Crystal, Symmetry, Functional, Remark, Result, observed
F6 Na1 Ru1, P312, PBEsol, -, G_VRH 8.09 GPa; Young's modulus E in the Hill approximation 21.01 GPa; elastic constant C11 23.25 GPa; elastic constant C12 10.89 GPa; elastic constant C13 14.51 GPa; elastic constant C33 35.13 GPa, -
RuRh3, Pmmm, PET-MAD-S 1.6 (machine-learned potential), -, G_VRH 159.2 GPa; Young's modulus E in the Hill approximation 394.9 GPa; ν_VRH 0.240; vL (polycrystal) 6.098 km s⁻¹; polycrystalline transverse sound velocity 3.566 km s⁻¹; θD from elastic constants 493.4 K, "Rh0.75Ru0.25 (alloy, Fm-3m): Debye temperature = 396.9 K (calorimetric, from 1.4 to 4.2 K data, low-temperature specific heat)"
Ag1 K1 Se4 Ta1 Tl1, I222, PET-OMAD-S+D3(BJ) (machine-learned potential), -, G_VRH 15.63 GPa; Young's modulus E in the Hill approximation 40.58 GPa; ν_VRH 0.298; vL (polycrystal) 2.741 km s⁻¹; polycrystalline transverse sound velocity 1.469 km s⁻¹; θD from elastic constants 168.6 K, -
Al2 Ir2 Mg1 Ni1 Zr3, Amm2, PET-OMat-S (machine-learned potential), -, G_VRH 48.64 GPa; Young's modulus E in the Hill approximation 130.2 GPa; ν_VRH 0.338; vL (polycrystal) 4.863 km s⁻¹; polycrystalline transverse sound velocity 2.404 km s⁻¹; θD from elastic constants 309.9 K, -
Pb6 S3 Se2 Te1, C2/m, PET-MAD-S 1.6 (machine-learned potential), -, G_VRH 20.97 GPa; Young's modulus E in the Hill approximation 53.21 GPa; ν_VRH 0.269; vL (polycrystal) 2.933 km s⁻¹; polycrystalline transverse sound velocity 1.649 km s⁻¹; θD from elastic constants 177.5 K, -
Ag1 Ba2 Cu1 Mg2, Imma, PET-MAD-S 1.6 (machine-learned potential), -, G_VRH 9.38 GPa; Young's modulus E in the Hill approximation 24.67 GPa; maximum zone-centre vibrational frequency of the computational cell 224.6 cm^-1; ν_VRH 0.316; vL (polycrystal) 2.776 km s⁻¹; polycrystalline transverse sound velocity 1.441 km s⁻¹, -
RbKAg2Se2, P-3m1, PET-OMat-S+D3(BJ) (machine-learned potential), -, G_VRH 17.88 GPa; Young's modulus E in the Hill approximation 44.92 GPa; elastic constant C11 80.21 GPa; elastic constant C12 36.37 GPa; elastic constant C13 13.79 GPa; elastic constant C33 30.39 GPa, -
Bi1 F2 Sb1 Sr2 Zn2, P4mm, PET-MAD-S 1.6 (machine-learned potential), doubtful: the cell is unstable against strain in DFT, G_VRH 24.59 GPa; Young's modulus E in the Hill approximation 63.05 GPa; elastic constant C11 108.1 GPa; elastic constant C12 15.09 GPa; elastic constant C13 33.33 GPa; elastic constant C33 61.66 GPa, -
Ta4MoPd, P4/mmm, MACE-MPA-0 (machine-learned potential), -, G_VRH 62.19 GPa; Young's modulus E in the Hill approximation 170.9 GPa; elastic constant C11 317.0 GPa; elastic constant C12 183.2 GPa; elastic constant C13 189.7 GPa; elastic constant C33 279.9 GPa, -
Cu2 Hg1 S1 Se3 Sn1, Cm, PET-MAD-S 1.6 (machine-learned potential), -, G_VRH 21.11 GPa; Young's modulus E in the Hill approximation 56.63 GPa; maximum zone-centre vibrational frequency of the computational cell 297.7 cm^-1; ν_VRH 0.342; vL (polycrystal) 3.752 km s⁻¹; polycrystalline transverse sound velocity 1.841 km s⁻¹, -
Ba1 Mg1 P2 Sr1, Cm, PET-MAD-S 1.6+D3(BJ) (machine-learned potential), -, G_VRH 28.84 GPa; Young's modulus E in the Hill approximation 70.97 GPa; maximum zone-centre vibrational frequency of the computational cell 321.2 cm^-1; alloy formation enthalpy from the Cmc21 parent compounds Ba₂MgP₂ and Sr₂MgP₂ 9.837 meV/atom; ν_VRH 0.230; vL (polycrystal) 4.750 km s⁻¹, -
LaLuO₃ (lanthanum lutetium oxide), P6̄m2, PET-OMat-S+D3(BJ) (machine-learned potential), -, G_VRH 33.20 GPa; Young's modulus E in the Hill approximation 90.32 GPa; elastic constant C11 140.4 GPa; elastic constant C12 97.53 GPa; elastic constant C13 49.81 GPa; elastic constant C33 322.4 GPa, -
Hg1 Se2 Zn1, P6₃mc, PBEsol, -, G_VRH 19.06 GPa; Young's modulus E in the Hill approximation 51.36 GPa; elastic constant C11 78.36 GPa; elastic constant C12 43.81 GPa; elastic constant C13 39.21 GPa; elastic constant C33 104.7 GPa, -
Rb2Li2SeTe, P4mm, PET-OMAD-S (machine-learned potential), -, G_VRH 12.79 GPa; Young's modulus E in the Hill approximation 31.72 GPa; elastic constant C11 41.21 GPa; elastic constant C12 8.35 GPa; elastic constant C13 13.18 GPa; elastic constant C33 31.46 GPa, -
Rb2NaAgTiTe4, C222, MACE-MPA-0+D3(BJ) (machine-learned potential), -, G_VRH 7.54 GPa; Young's modulus E in the Hill approximation 19.71 GPa; ν_VRH 0.306; vL (polycrystal) 2.459 km s⁻¹; polycrystalline transverse sound velocity 1.299 km s⁻¹; θD from elastic constants 131.5 K, -
Au1 V1, Pmma, PET-OMAD-S (machine-learned potential), -, G_VRH 41.63 GPa; Young's modulus E in the Hill approximation 116.8 GPa; ν_VRH 0.402; vL (polycrystal) 4.273 km s⁻¹; polycrystalline transverse sound velocity 1.727 km s⁻¹; θD from elastic constants 237.4 K, -
Nb2 Ta1 Ti1, Pmmm, SevenNet-l3i5 (machine-learned potential), -, G_VRH 9.41 GPa; Young's modulus E in the Hill approximation 27.68 GPa; ν_VRH 0.471; vL (polycrystal) 4.240 km s⁻¹; polycrystalline transverse sound velocity 0.991 km s⁻¹; θD from elastic constants 128.7 K, -
InGa3P2Sb2, P3m1, PET-OMat-S (machine-learned potential), -, G_VRH 30.33 GPa; Young's modulus E in the Hill approximation 76.23 GPa; elastic constant C11 93.90 GPa; elastic constant C12 36.15 GPa; elastic constant C13 23.78 GPa; elastic constant C33 114.8 GPa, -
Hg8 S5 Te3, P3m1, Stillinger-Weber (force field), -, G_VRH 16.78 GPa; Young's modulus E in the Hill approximation 45.62 GPa; elastic constant C11 72.88 GPa; elastic constant C12 42.92 GPa; elastic constant C13 42.07 GPa; elastic constant C33 88.12 GPa, -
Ag1 Ni1 Te1, F4̄3m, PET-OMat-S (machine-learned potential), -, G_VRH 18.64 GPa; Young's modulus E in the Hill approximation 52.20 GPa; elastic constant C11 114.0 GPa; elastic constant C12 74.11 GPa; elastic constant C44 17.82 GPa; ν_VRH 0.401, -
Cs1 Mg1 Sb1, P4/nmm, PET-OMAD-S (machine-learned potential), -, G_VRH 11.70 GPa; Young's modulus E in the Hill approximation 29.17 GPa; elastic constant C11 43.27 GPa; elastic constant C12 6.63 GPa; elastic constant C13 12.13 GPa; elastic constant C33 26.86 GPa, -
Ba1 Mg1 N2 Rh2, P4/mmm, PET-OMAD-S (machine-learned potential), -, G_VRH 44.60 GPa; Young's modulus E in the Hill approximation 117.3 GPa; elastic constant C11 139.5 GPa; elastic constant C12 35.62 GPa; elastic constant C13 55.00 GPa; elastic constant C33 564.5 GPa, -
Cr1 Mo5 V4, Amm2, MACE-MPA-0 (machine-learned potential), -, G_VRH 85.32 GPa; Young's modulus E in the Hill approximation 232.4 GPa; maximum zone-centre vibrational frequency of the computational cell 296.8 cm^-1; alloy formation enthalpy from the I4/mmm parent compounds V₂Cr₃ and V₂Mo₃ 20.47 meV/atom; ν_VRH 0.362; vL (polycrystal) 6.832 km s⁻¹, -
HfCu4Al3, P4/mmm, PET-OMat-S (machine-learned potential), -, G_VRH 51.79 GPa; Young's modulus E in the Hill approximation 136.5 GPa; elastic constant C11 211.4 GPa; elastic constant C12 54.25 GPa; elastic constant C13 109.3 GPa; elastic constant C33 156.5 GPa, -